* barium orthosilicate (Ba2SiO4) (P2_1/m): HSE12s calculated energy gap 6.23 eV